Simulation summary

Task: estimate the PBEsol+DMFT at 600 K with a fixed double counting result for Fe3Co4Ga (space group Im-3m, No. 229) (double counting: fixed, bands: pbesol, kelvin: 600).
Answer: magnetic ions' share of the states at the poorer edge of the gap by DMFT, taken as 0 if there is no gap or a wide band sets it 0.00 % and mean lasting moment of the Fe atoms by DMFT 2.47 μB